DFT results

formula, symmetry, functional, remark, ΔHf [eV/atom]
PtRh2MgB, P4/mmm, AM05, -, -0.44
ZrBa6Se6S2, I4/mmm, r²SCAN, -, -2.23
ZnSr2S2F2, P-4m2, DFT-LDA, -, -2.90
Zr4Te7Se, P3m1, rVV10, -, -0.90
LaBa3, P4/mmm, r²SCAN, -, 0.13
AlIn3N3As, P3m1, rMS-RPBEl, -, 0.05
LiCuGa2S4, I-42m, TM, doubtful: it includes the strain energy of another functional's geometry, -0.81
GaAlZr4, I422, TM, doubtful: it includes the strain energy of another functional's geometry, -0.45
PdSc2Si2, P4/mbm, PET-OMAD-S (machine-learned potential), -, -1.03
ScRhNiGa, F-43m, r²SCAN, -, -0.75
PdNi3Nb4Hf4, I4mm, HSE, doubtful: it includes the strain energy of another functional's geometry, -0.26
Bi5Ga4In, I-4m2, HSE, -, -0.04